Calculated properties

With optB88-vdW//rev-vdW-DF2, we obtain for the CH3* → CH2* + H* reaction on CH3-precovered (5.2 CH3/nm²) NiSi(111) with Ni/Si termination (surface cell area 1.16 nm²) (remark: the same calculation in rev-vdW-DF2 missed its lab check on clean surfaces' barriers) an activation barrier from the adsorbed reactant of 0.83 eV and an energy of the transition state less that on the clean surface, both relative to the gas of 0.47 eV.

With optB88-vdW//rev-vdW-DF2, we obtain for AlClI2 adsorbed on the ZrAl3(110) surface, D0₂₃ structure, Al-terminated (remark: the same calculation in rev-vdW-DF2 missed its lab check on binding energies; some starts fell apart, so it may be short-lived) a harmonic free energy of adsorption at 10 Pa (200 °C) of -1.11 eV, a harmonic free energy of adsorption at 10 Pa (300 °C) of -0.84 eV and a harmonic free energy of adsorption at 10 Pa (400 °C) of -0.57 eV.

Calculations on dissociative electron attachment to gas-phase Mn(NH2)(CO)3 producing Mn(NH2)(CO)2⁻ and CO with B2GP-PLYP-D3(BJ)//ωB97X-D3(BJ) (remark: not checked against measurements; the double hybrid and the other functionals disagree; a ground state's spin is unsure) yield a thermochemical threshold energy at 0 K of 1.17 eV.

With HSE06, we obtain for the Y_Al-N_i associate in AlN (charge +1, spin 1, about C1 symmetry, nucleus: Al with 4 N at 1.84 to 1.88 Å, 2.75 Å from the atom with the most spin) (remark: the isotropic part lacks core polarization) an isotropic ²⁷Al hyperfine coupling a of 28.9 MHz and an axial ²⁷Al hyperfine coupling b (A∥ = a + 2b) of 5.24 MHz.

With PBEsol ΔSCF on r²SCAN+rVV10 geometries, we obtain for a C atom (in a molecule with no bond to the surface; bonded to O and Ru; one of 3 alike) of intact adsorbed tricarbonyl(2,3-dimethylbutadiene)ruthenium on hydroxylated α-Al2O3(0001) termination with 15.3 μ-OH/nm² (coverage = 0.73/nm2) (remark: not checked against measurements) a core-level C 1s binding-energy shift (relative to C bonded to O and Ru in gaseous Ru(dmbd)(CO)3) of -1.27 eV.

With HSE06 on r²SCAN+rVV10 geometries, we obtain for strontium-doped HfO2 in the polar Pca2_1 phase, Sr on 6.25% of cation sites with compensating V_O on 3.12% of O sites (uniform switching with polar-spacer interchange, (111) film, ε_biax = +2%, one quasirandom Hf30Sr2O62 cell) (remark: the polar phase is strongly distorted) a calculated band gap (at the transition state) of 5.67 eV.

Calculations on the etch reaction GaF3(s) + HBr(g) → GaF2Br(g) + HF(g) of bulk GaF3 (R-3c) with r²SCAN+rVV10 yield an overall reaction energy per atom removed of 2.36 eV.

With r2SCAN, we obtain for an As vacancy in the interfacial region between HfO2 and the In-terminated InAs(001) substrate (interface 1 (HfO2 on the upper cation-terminated (001) face of InAs), 8.1 Å into InAs, bonded to 4 In) (remark: one site in one model; one charge is only metastable; the same calculation in HSE06 missed its lab check) a transition level above valence band of InAs (+3/+2) of 0.07 eV, a transition level above valence band of InAs (+3/+1) of -0.18 eV, a transition level above valence band of InAs (+2/+1) of -0.43 eV, a transition level above valence band of InAs (+1/0) of 0.49 eV, a transition level above valence band of InAs (+1/-1) of 0.42 eV and a transition level above valence band of InAs (0/-1) of 0.36 eV.

With PBEsol, we obtain for polar orthorhombic (Pca21) HfO2 with Y on 12.5% of the cation sites and W on 6.25% of the cation sites (stress-free, one quasi-random Hf26Y4W2O64 cell, uniform polarization reversal with the polar and spacer layers swapping roles) (remark: the same calculation in r2SCAN+rVV10 missed its lab check; another path to the same state is lower; real films switch at far lower fields) an intrinsic coercive field from the path's steepest slope (forward) of 12.3 MV/cm and an intrinsic coercive field from the path's steepest slope (backward) of 12.3 MV/cm.

Calculations on the Ga_Si defect near the interface of SiO2 with the polar faces of Al0.25Ga0.75N (2.3 Å into the amorphous SiO2 from interface 1, the metal face, (0001), of Al0.25Ga0.75N against SiO2, at a site bonded to 4 O, Fermi level at the VBM of Al0.25Ga0.75N, against α-Ga and Si) with HISS (remark: one site in one model; includes a wider rearrangement of the stack; a hybrid's energy for a metal is a doubtful reference; not checked against measurements) yield a formation energy (charge 0) of 5.69 eV.

With HSE06 on r²SCAN geometries, we obtain for an O atom (bonded to 2 In and 2 Zn; 2.92 Å from the defect) at interstitial H (charge -1; as H on metal; nearest metals Zn at 1.8 Å, In at 1.9 Å, Zn at 2.3 Å, Zn at 2.9 Å and In at 3.5 Å) in amorphous In-Zn oxide (In:Zn = 2:1) (remark: such values missed their lab check; a learned potential made the glass; usually not the lowest form at this charge) a quadrupole coupling C_Q of ¹⁷O of 0.75 MHz.

With r²SCAN+rVV10, we obtain for one N2 molecule on free-standing monolayer 1H-WS2 with two S vacancies on opposite faces, placed as close as they can be (remark: r2SCAN+rVV10 missed its lab check on the few such cases measured; the top is a crossing of two spin states, not a saddle; the spin crossing may be too high; the gas bonds to the opening on its way, and may stay there; the molecule splits and forms again on the way; the molecule can also react with the sheet) an energy relative to the free gas (at the transition state for passing through) of 1.06 eV and a barrier to pass through the sheet from its physisorption well of 1.21 eV.

Calculations on the protonolysis reaction Nb(OH)2Cl3(g) + H2O(g) → Nb(OH)3Cl2(g) + HCl(g) with transition-state theory with Eckart tunneling on PBE0-D3(BJ)//ωB97X-D3(BJ) (remark: the same calculation in ωB97M-V missed its lab check on rates) yield a log10 of the rate constant in cm³ molecule⁻¹ s⁻¹ (100 °C, high-pressure limit) of -14.4, a log10 of the rate constant in cm³ molecule⁻¹ s⁻¹ (200 °C, high-pressure limit) of -14.1, a log10 of the rate constant in cm³ molecule⁻¹ s⁻¹ (300 °C, high-pressure limit) of -13.9 and a log10 of the rate constant in cm³ molecule⁻¹ s⁻¹ (400 °C, high-pressure limit) of -13.7.

Calculations on the Nb_Ge defect in Ge (at the measured lattice, charge -1, spin 1, about Td symmetry, nucleus: Ge with 4 Ge at 2.44 to 2.45 Å, 4.04 Å from the atom with the most spin, mean of 12 alike) with HSE06 yield a net spin on the atom (in its Voronoi cell) of 0.012 electrons, a net s spin on the atom (in its PAW sphere) of 0.004 electrons and a net p spin on the atom (in its PAW sphere) of 0.005 electrons.

Calculations on the etch step CHF3(g) → CHF (on 1 Ni) + 2 F (each on 1 Al) (CHF3 breaking its C-F bond) on bare NiAl(110) (0.92 nm² cell) with rev-vdW-DF2//r²SCAN+rVV10 (remark: not checked against measurements; its electronic state is in doubt) yield an activation barrier (from the adsorbed state) of 1.02 eV, a transition-state energy (relative to the separated reactants) of 0.86 eV, a reverse barrier of 2.21 eV and an overall barrier (largest rise from any state to a later one) of 1.02 eV.

With transition-state theory on RPBE with r²SCAN+rVV10's prefactor, we obtain for a single Al adatom at a close-packed step of Ir(100) (remark: the same calculation in r2SCAN+rVV10 missed its lab check on barriers) a rate per path of hopping on the terrace (25 °C) of 2.8e-05 s⁻¹, a rate per path of hopping on the terrace (100 °C) of 0.091 s⁻¹, a rate per path of hopping on the terrace (250 °C) of 910 s⁻¹ and a rate per path of hopping on the terrace (400 °C) of 150000 s⁻¹.

With ωB97M-V//r²SCAN+rVV10, we obtain for SiH3(NMe2) adsorbed on bare Si(111), with adatoms and rest atoms (2×2) (non-dissociative adsorption, θ = 0.65 nm⁻²) (remark: the same calculation in r2SCAN+rVV10 missed its lab check; at best metastable, as a reacted form is lower in r2SCAN+rVV10) an adsorption energy (negative if bound) of -1.50 eV.

Calculations on the surface step [CH3][N]1[Si]2[N]([CH3])[C]12[CH3]* → cyclo[C(CH3)N(CH3)SiN(CH3)]* on Ni(111) with harmonic transition-state theory on rev-vdW-DF2 (remark: this method missed its lab check on barriers; an earlier saddle may be higher; further bonds break past the saddle) yield a log10 of the forward rate constant in s⁻¹ (200 °C) of 1.2, a log10 of the forward rate constant in s⁻¹ (300 °C) of 2.7, a log10 of the forward rate constant in s⁻¹ (400 °C) of 3.7 and a log10 of the backward rate constant in s⁻¹ (300 °C) of 9.7.

Calculations on a Ga atom (bonded to 4 O; 3.93 Å from the defect) at an O vacancy holding one H (charge -1; as H on metal; the missing O was bonded to 3 In and 1 Zn; nearest metals Zn at 2.1 Å, In at 2.3 Å, In at 2.5 Å, In at 2.5 Å and In at 2.8 Å) in low-density amorphous structure of InGaZnO4 at 5.53 grams per cubic centimetre with r2SCAN (remark: not checked against measurements; a learned potential made the glass; it may ionize in a larger cell; metals trap two of the electrons, and in HSE06 such forms are almost never as stable as charge +1; without the cell's charged background, about 0.2 eV higher per unit of positive charge; with the core hole its sign may differ) yield an initial-state Ga 1s binding-energy shift (relative to its element's mean in the defect-free film) of 0.09 eV and an initial-state Ga 1s binding-energy shift (relative to the same atom without the defect) of -0.12 eV.

Calculations on F/Rh(111) with 16.1 F atoms nm⁻² adsorbed on the originally clean surface (0.75 nm² surface cell) with r²SCAN+rVV10 (remark: a rebuilt layer, which a real surface needn't reach; r2SCAN+rVV10's magnetism here may be an artefact) yield a mean Bader charge before the modification (lifted surface Rh bonded to 4 F of the added atoms) of -0.05 e, a mean Bader charge after the modification (lifted surface Rh bonded to 4 F of the added atoms) of 1.20 e, a mean length of the intact back bonds to Rh before the modification (lifted surface Rh bonded to 4 F of the added atoms) of 2.678 Å and a mean length of the intact back bonds to Rh after the modification (lifted surface Rh bonded to 4 F of the added atoms) of 2.822 Å.

With rev-vdW-DF2, we obtain for the band of the Si-O stretch of OH bonded to Si (mixed with the bend of OH bonded to Si; motion of the slab's own bonds; the higher in wavenumber of 2 such; one mode per cell) at the reacting site before the step O-HfCl2(OH)* + H2O → O-HfCl(OH)2* + HCl (earlier: HfCl4 binds at O-H and loses Cl as HCl, then H2O replaces the grafted group's Cl with OH, releasing HCl) on α-cristobalite SiO2(101) with a single-silanol density of 4.9 nm⁻² (cell area 1.6 nm²) (remark: not checked against measurements) an infrared intensity (per cell, field normal to the surface) of 0.5 km/mol.

With HSE06 on r²SCAN+rVV10 geometries, we obtain for tetragonal P42/nmc HfO2 with Ba and Mo substituting 3.12% and 3.12% of the cations, respectively (fully relaxed, single Hf30BaMoO64 SQS) (remark: not checked against measurements) a highest filled level relative to the polar Pca21 phase's (aligned at the anions) of -0.30 eV and a lowest empty level relative to the polar Pca21 phase's (aligned at the anions) of 0.51 eV.

With ωB97M-V/C-PCM//B3LYP-D4, we obtain for aqueous germanium–germanium bond oxidation in the Ge(OH)3–GeH3 cluster model of Ge with ClO⁻ as the oxidant (oxidation in a single elementary step, 1 molar etchant, 3 more waters included explicitly) (remark: this method missed its lab check) a Gibbs energy of the reactant complex relative to the separated reactants (25 °C) of 13.8 kJ/mol, a Gibbs energy of the transition state relative to the separated reactants (2 Ge-O bonds form, Ge-Ge breaks and O-Cl breaks, 25 °C) of 69.1 kJ/mol and a Gibbs energy of the product complex relative to the separated reactants (25 °C) of -345.7 kJ/mol.

With r²SCAN on r²SCAN+rVV10 geometries, we obtain for a C atom (bonded to H and 2 C, and to La of the surface) of intact adsorbed acetylacetone (enol) on bare hexagonal La2O3(0001) (coverage 0.83 per nm²) (remark: at best metastable, as a reacted form is lower) a Bader charge of C (ground state) of -0.07 e.